Computed values

At the vdW-DF-cx level, Tl<sub>2</sub>Sn<sub>2</sub>Te<sub>3</sub> in R-3m, #166 shows a total magnetic moment per atom of 0.00 Bohr magnetons per atom.
According to r2SCAN meta-GGA, K<sub>2</sub>InAlS<sub>4</sub> in I-4, #82 has a total magnetic moment per atom of 0.00 Bohr magnetons per atom.
At the optB86b-vdW level, GaGeCl<sub>3</sub> in R-3, #148 shows a total magnetic moment per atom of 0.00 Bohr magnetons per atom.
At the r2SCAN+rVV10 level, TiRuSi in Pnma shows a total magnetic moment per atom of 0.00 Bohr magnetons per atom.